optB86b-vdW run on B33 ZrAl finished: average volume per atom = 19.5 Å³/atom
r2SCAN+rVV10 run on NaYAs4O12 (space group C2/c) finished: average volume per atom = 13.2 Å³/atom